Simulation summary

Li3 Nb1 O4 [P2/c]; r2SCAN (remark: the crystal is unstable); energy to give off solid Li2O: 1.05 eV per formula unit